First-principles data

| Crystal | Space group | Case | Theory | Remark | Result |
|---|---|---|---|---|---|
| Ni1 O6 U2 | P321 | temperature: 300 K | r²SCAN+U | - | phononic part of the thermal conductivity 5.7 W/m·K; lattice contribution to thermal conductivity in the isotopically pure limit 5.8 W/m·K; lattice thermal conductivity at a grain size of 100 nm 3.7 W/m·K; thermal diffusivity of the lattice 2.2 mm²/s; ρc_v 2.56 MJ/(m³ K); heat-capacity-weighted anharmonic phonon linewidth as a percentage of frequency 1.8 |
| Mg1 Mn3 Ni1 O8 | R-3m | temperature: 300 K | r²SCAN+U | - | κ_lat (a axis) 23 W/m·K; lattice contribution to the b-axis thermal conductivity 23 W/m·K; lattice thermal conductivity κl in the c direction 10 W/m·K |
| Co1 La1 O6 Se1 | P312 | temperature: 600 K | r²SCAN+U | - | κ_lat (a axis) 5.4 W/m·K; lattice contribution to the b-axis thermal conductivity 5.4 W/m·K; lattice thermal conductivity κl in the c direction 3.9 W/m·K |
| gallium(III) sulfide | Cm | temperature: 300 K | r²SCAN+rVV10 | - | phononic part of the thermal conductivity 8.7 W/m·K; lattice contribution to thermal conductivity in the isotopically pure limit 8.8 W/m·K; lattice thermal conductivity at a grain size of 100 nm 5.1 W/m·K; thermal diffusivity of the lattice 5.6 mm²/s; ρc_v 1.56 MJ/(m³ K); heat-capacity-weighted anharmonic phonon linewidth as a percentage of frequency 0.88 |
| Ga1 Mo1 O6 Zr1 | P42nm | temperature: 300 K | r²SCAN+U | - | phononic part of the thermal conductivity 4.9 W/m·K; lattice contribution to thermal conductivity in the isotopically pure limit 4.9 W/m·K; lattice thermal conductivity at a grain size of 100 nm 4.0 W/m·K; thermal diffusivity of the lattice 1.8 mm²/s; ρc_v 2.77 MJ/(m³ K); heat-capacity-weighted anharmonic phonon linewidth as a percentage of frequency 3.8 |
| Ba4 Fe1 O10 Ti2 | Cmce | temperature: 600 K | r²SCAN+U | - | κ_lat (a axis) 1.4 W/m·K; lattice contribution to the b-axis thermal conductivity 0.97 W/m·K; lattice thermal conductivity κl in the c direction 1.4 W/m·K |
| SrCo2O4 | P21/m | at 300 K | r²SCAN+U | - | phononic part of the thermal conductivity 23 W/m·K; lattice contribution to thermal conductivity in the isotopically pure limit 23 W/m·K; lattice thermal conductivity at a grain size of 100 nm 13 W/m·K; thermal diffusivity of the lattice 8.4 mm²/s; ρc_v 2.72 MJ/(m³ K); heat-capacity-weighted anharmonic phonon linewidth as a percentage of frequency 0.65 |
| Mg1 O6 Te1 Zr1 | P-31c | temperature: 300 K | r2SCAN | - | phononic part of the thermal conductivity 4.3 W/m·K; lattice contribution to thermal conductivity in the isotopically pure limit 4.3 W/m·K; lattice thermal conductivity at a grain size of 100 nm 3.3 W/m·K; thermal diffusivity of the lattice 1.7 mm²/s; ρc_v 2.55 MJ/(m³ K); heat-capacity-weighted anharmonic phonon linewidth as a percentage of frequency 2.5 |
| Bi2 Ni1 Ru1 Zr2 | I-42d | temperature: 300 K | r2SCAN | - | κ_lat (a axis) 10 W/m·K; lattice contribution to the b-axis thermal conductivity 10 W/m·K; lattice thermal conductivity κl in the c direction 9.5 W/m·K |
| Ba1 K2 O7 Ta2 | I4/mmm | temperature: 300 K | r2SCAN | - | κ_lat (a axis) 7.5 W/m·K; lattice contribution to the b-axis thermal conductivity 7.5 W/m·K; lattice thermal conductivity κl in the c direction 2.8 W/m·K |
| Ba3CaFe2O9 | P63/mmc | at 600 K | r²SCAN+U | - | phononic part of the thermal conductivity 1.5 W/m·K; lattice contribution to thermal conductivity in the isotopically pure limit 1.6 W/m·K; lattice thermal conductivity at a grain size of 100 nm 1.4 W/m·K; thermal diffusivity of the lattice 0.55 mm²/s; ρc_v 2.82 MJ/(m³ K); heat-capacity-weighted anharmonic phonon linewidth as a percentage of frequency 4.7 |
| Ca2 Fe1 O6 Ta1 | P21/c | temperature: 600 K | r²SCAN+U | - | κ_lat (a axis) 2.9 W/m·K; lattice contribution to the b-axis thermal conductivity 2.7 W/m·K; lattice thermal conductivity κl in the c direction 2.9 W/m·K |
| Hf1 Mg1 O4 Zn1 | Imma | temperature: 600 K | r2SCAN | - | phononic part of the thermal conductivity 5.5 W/m·K; lattice contribution to thermal conductivity in the isotopically pure limit 5.5 W/m·K; lattice thermal conductivity at a grain size of 100 nm 3.6 W/m·K; thermal diffusivity of the lattice 1.6 mm²/s; ρc_v 3.32 MJ/(m³ K); heat-capacity-weighted anharmonic phonon linewidth as a percentage of frequency 4.6 |
| IrBr3 | C2/m | at 300 K | r²SCAN+rVV10 | - | κ_lat (a axis) 9.4 W/m·K; lattice contribution to the b-axis thermal conductivity 9.1 W/m·K; lattice thermal conductivity κl in the c direction 1.9 W/m·K |
| Cr1 O6 Ta1 Zr1 | P42nm | temperature: 600 K | r²SCAN+U | - | phononic part of the thermal conductivity 4.4 W/m·K; lattice contribution to thermal conductivity in the isotopically pure limit 4.5 W/m·K; lattice thermal conductivity at a grain size of 100 nm 3.4 W/m·K; thermal diffusivity of the lattice 1.3 mm²/s; ρc_v 3.31 MJ/(m³ K); heat-capacity-weighted anharmonic phonon linewidth as a percentage of frequency 4.7 |
| Mo1 N2 Zn1 | P63mc | temperature: 600 K | r2SCAN | - | κ_lat (a axis) 11 W/m·K; lattice contribution to the b-axis thermal conductivity 11 W/m·K; lattice thermal conductivity κl in the c direction 6.5 W/m·K |
| B19 MoRh | - | temperature: 300 K | r2SCAN | metallic, and in good metals electrons carry most of the heat; the lattice part leaves out scattering by electrons, so may be too high | κ_lat (a axis) 22 W/m·K; lattice contribution to the b-axis thermal conductivity 32 W/m·K; lattice thermal conductivity κl in the c direction 14 W/m·K |
| Ni1 O4 Pt1 | Cmmm | temperature: 300 K | r²SCAN+U | - | phononic part of the thermal conductivity 49 W/m·K; lattice contribution to thermal conductivity in the isotopically pure limit 50 W/m·K; lattice thermal conductivity at a grain size of 100 nm 25 W/m·K; thermal diffusivity of the lattice 17 mm²/s; ρc_v 2.89 MJ/(m³ K); heat-capacity-weighted anharmonic phonon linewidth as a percentage of frequency 0.58 |
| Rh(SO4)F | P-1 | at 600 K | r2SCAN | - | phononic part of the thermal conductivity 3.3 W/m·K; lattice contribution to thermal conductivity in the isotopically pure limit 3.3 W/m·K; lattice thermal conductivity at a grain size of 100 nm 2.6 W/m·K; thermal diffusivity of the lattice 1.1 mm²/s; ρc_v 3.07 MJ/(m³ K); heat-capacity-weighted anharmonic phonon linewidth as a percentage of frequency 5.0 |
| As1 Cd1 Ge1 P1 | Cc | temperature: 600 K | r2SCAN | - | κ_lat (a axis) 3.8 W/m·K; lattice contribution to the b-axis thermal conductivity 3.5 W/m·K; lattice thermal conductivity κl in the c direction 3.8 W/m·K |
| RuPS | P21/c | at 600 K | r2SCAN | - | phononic part of the thermal conductivity 18 W/m·K; lattice contribution to thermal conductivity in the isotopically pure limit 19 W/m·K; lattice thermal conductivity at a grain size of 100 nm 12 W/m·K; thermal diffusivity of the lattice 7.0 mm²/s; ρc_v 2.62 MJ/(m³ K); heat-capacity-weighted anharmonic phonon linewidth as a percentage of frequency 0.56 |
| Al1 O6 Sc1 Zn3 | R3m | temperature: 600 K | r2SCAN | - | phononic part of the thermal conductivity 9.5 W/m·K; lattice contribution to thermal conductivity in the isotopically pure limit 9.7 W/m·K; lattice thermal conductivity at a grain size of 100 nm 6.8 W/m·K; thermal diffusivity of the lattice 2.8 mm²/s; ρc_v 3.43 MJ/(m³ K); heat-capacity-weighted anharmonic phonon linewidth as a percentage of frequency 2.6 |
| scandium vanadate | Cmcm | temperature: 300 K | r2SCAN | - | phononic part of the thermal conductivity 10 W/m·K; lattice contribution to thermal conductivity in the isotopically pure limit 10 W/m·K; lattice thermal conductivity at a grain size of 100 nm 7.0 W/m·K; thermal diffusivity of the lattice 4.4 mm²/s; ρc_v 2.32 MJ/(m³ K); heat-capacity-weighted anharmonic phonon linewidth as a percentage of frequency 1.4 |
| nickel dioxide | P63mc | temperature: 600 K | r²SCAN+U+rVV10 | - | phononic part of the thermal conductivity 120 W/m·K; lattice contribution to thermal conductivity in the isotopically pure limit 130 W/m·K; lattice thermal conductivity at a grain size of 100 nm 66 W/m·K; thermal diffusivity of the lattice 30 mm²/s; ρc_v 3.81 MJ/(m³ K); heat-capacity-weighted anharmonic phonon linewidth as a percentage of frequency 0.47 |